At the r²SCAN level, monoclinic Y₃Sc₅O₄ [C2] shows a density of 4.433 g/cm³, a mean distance to the nearest neighbour of 2.237 Å, a lattice constant a of 6.417 Å, a lattice constant b of 10.12 Å, a lattice constant c of 6.412 Å and a β of the conventional cell of 92.72 °.
At the rev-vdW-DF2 level, RbScO2 [P63/mmc] shows a calculated smallest direct gap of 3.860 eV.
At the PBEsol on HSE06 bands+SOC level, Mg2Si [Fm-3m] (+2% biaxial strain in the (111) plane) shows an electron mobility at 300 K (mean over directions) of 414.0 cm²/(V s), an electron mobility at 300 K (in the strained plane, on average) of 520.5 cm²/(V s), an electron mobility at 300 K (normal to the strained plane) of 201.1 cm²/(V s), a hole mobility at 300 K (mean over directions) of 233.8 cm²/(V s), a hole mobility at 300 K (in the strained plane, on average) of 101.2 cm²/(V s) and a hole mobility at 300 K (normal to the strained plane) of 498.9 cm²/(V s). When unstrained Mg2Si (CaF2 type, Fm-3m) is measured, the electron mobility is 406 cm²/(V s) (300 K). When unstrained Mg2Si (antifluorite, Fm-3m) is measured, the hole mobility is 70 cm²/(V s) (298 K).
At the PET-OMat-S (machine-learned potential) level, monoclinic Ba₃In₂As₃P [C2] (at 2 GPa) (remark: without LO-TO splitting) shows a highest zone-center phonon of 294 cm-1.
According to MACE-MPA-0 (machine-learned potential), orthorhombic Na₃BaCa₂P₂Sb [Amm2] has a bulk modulus of 39 GPa.
At the HISS+SOC level, trigonal Pb₃S₂Se [P3̄m1] shows a calculated band gap of 0.27 eV.
According to LDA (VWN), Ni2GaAl [Fm-3m] has a density of states within about 0.2 eV of the Fermi level of 0.417 states/eV per atom and a mean Fermi velocity of 7.289 10⁵ m/s.
According to GGA-PBEsol, hexagonal Sc₂ZnAl₃ [P6₃/mmc] (remark: without LO-TO splitting) has a highest zone-center phonon of 445 cm-1.